Calculated properties

- N1 O4 Ta3 (space group P-1): r²SCAN (remark: the magnetic order is undecided) maximum local magnetic moment 0.14 Bohr magnetons, J_s 0.02 T, absolute DOS spin polarization at E_F 32 %